Simulation summary

Task: estimate the r2SCAN meta-GGA result for Na2ZnH4 (Pnma).
Answer: electron effective mass 0.63 m₀